First-principles data

dissociation of an isolated CFCl2Br molecule into CFCl2 and Br⁻ upon capture of a free electron
functional: B2GP-PLYP-D3(BJ)//ωB97X-D3(BJ)
remark: not checked against measurements
thermochemical threshold Eth(0 K): -0.80 eV

C at the asymmetric 31° grain boundary (-5 -3 4)/(-3 2 1) in θ-CuAl2, lowest arrangement found, 3.63 solute atoms per nm²
functional: DFT-r2SCAN
remark: the solute changed the boundary's structure; a lower structure may exist
shortest C–Al interatomic distance: 1.96 angstrom
mean Voronoi cell volume of solute C: 10.3 Å³